Q: What does optB88-vdW//rev-vdW-DF2 give for cyclo[CH(CH3)CH2CH2CH2CH2] adsorbed on Sc/Si-terminated ScSi(010) (axes c < a < b) (remark: the same calculation in rev-vdW-DF2 missed its lab check on binding energies)?
A: The Gibbs adsorption energy within the harmonic approximation at 200 °C and 10 Pa is 0.56 eV, the Gibbs adsorption energy within the harmonic approximation at 300 °C and 10 Pa is 0.82 eV and the Gibbs adsorption energy within the harmonic approximation at 400 °C and 10 Pa is 1.08 eV.